r2SCAN run on CaPb₂Sb₂(0001) surface [R3̄m] finished: ionization energy = 3.23 eV
r2SCAN run on ordered Sc₀.₂₅Ga₀.₇₅N(0 1 0) surface [Cm] finished: ionization energy = 5.08 eV
r2SCAN+rVV10 run on Bi₂Ge₃Se₆(0001) surface [R3̄m] finished: ionization energy = 5.44 eV
r2SCAN run on orthorhombic Ba₂SiO₄(0 0 1) surface [Pnma] finished: ionization energy = 3.93 eV
r2SCAN run on LiBH3 [C2/m], (110) surface finished: ionization energy = 6.02 eV
r2SCAN+rVV10 run on Cs₂TlYBr₆(1 1 1) surface [Fm3̄m] finished: ionization energy = 5.65 eV
r2SCAN run on Ba2Ti6O13 [C2/m], (20-1) surface finished: ionization energy = 2.94 eV
r2SCAN run on infinite-layer SrCuO₂(1 1 2) surface finished: ionization energy = 4.34 eV
r2SCAN run on Sr₃MgTa₂O₉(011̄2) surface [P3̄m1] finished: ionization energy = 5.85 eV
r2SCAN+rVV10 run on Ga₂AlAsSe₃(0 1 0) surface [Cm] finished: ionization energy = 5.55 eV
r2SCAN run on Sc₂GeTe₄(1 0 0) surface [C2/m] finished: ionization energy = 4.95 eV
r2SCAN run on SrB4O7 [Pmn21], (010) surface finished: ionization energy = 6.32 eV